{"formula": "orthorhombic Cu₂ZnSiS₄", "sg": "Pmn2₁", "case": "calcium replacing copper, 1 in 8", "xc": "HSE06 hybrid DFT", "remark": "doubtful: it includes the strain energy of another functional's geometry", "substitution energy E_sub [eV]": -0.40}